First-principles data

α-cristobalite SiO2(101) terminated by 4.9 non-geminal single silanol groups per nm², reaction O-HfBr3* + H2O → O-HfBr2(OH)* + HBr (co-reactant's ligand exchange; following O-H* + HfBr4 → O-HfBr3* + HBr; the grafted Hf is bonded to one O and one OH of the surface), slab model with a 1.63 nm² lateral cell | rev-vdW-DF2//r2SCAN+rVV10 (remark: r2SCAN+rVV10 missed its lab check on barriers) | energy barrier measured from the adsorbed state: 0.95 eV | transition-state energy relative to the separated reactants: 0.04 eV | reverse activation energy from the adsorbed products: 0.02 eV | overall energy barrier including desorption (largest rise from any state to a later one): 1.10 eV